According to DFT-r2SCAN, Co2TaGe (cobalt tantalum germanide) (I4/mmm, No. 139) has a formation energy of -0.17 eV per atom.

At the r²SCAN+rVV10 level, AuRuF7 (gold ruthenium fluoride) (P21/c, No. 14) shows a formation energy of -1.63 eV per atom.